Task: estimate the HSE06 on r2SCAN geometries result for AlAs:S (F-43m, N_S = 3.4×10²⁰ cm⁻³, 1.56% of As sites) (without spin-orbit coupling, periodic arrangement of neutral dopant atoms, undoped bulk r2SCAN cell dimensions) (remark: not checked against measurements).
Answer: Fermi level above the conduction band edge 0.224 eV

Q: What does r2SCAN meta-GGA give for MgZnO2 (Pmc21) with F on 1.56% of the O sites (6.6×10²⁰ cm⁻³) (ordered alloy, periodic array of neutral dopants, site beside 2 Mg and 2 Zn, at the undoped r2SCAN lattice, site symmetry m, no spin-orbit coupling) (remark: not checked against measurements; another form is close in energy, and other methods may prefer it)?
A: The Fermi level above the conduction band edge (undoped host with as many electrons in jellium) is 0.754 eV.

Q: What does LAK on r2SCAN geometries give for cubic SrTiO3 (Pm-3m) with Ta on 12.5% of the Ti sites (2.1×10²¹ cm⁻³) (periodic array of neutral dopants, at the undoped r2SCAN lattice, no spin-orbit coupling) (remark: not checked against measurements; forms that distort the whole host were lower)?
A: The Fermi level above the conduction band edge (undoped host with as many electrons in jellium) is 0.221 eV.

Q: What does LAK on r2SCAN geometries give for Cl-doped α-Ga2O3 (R-3c) with 4.17% of the O sites substituted (2.6×10²¹ cm⁻³) (without spin-orbit coupling, periodic arrangement of neutral dopant atoms, undoped bulk r2SCAN cell dimensions) (remark: not checked against measurements)?
A: The Fermi level above the conduction band edge (undoped host with as many electrons in jellium) is 1.792 eV.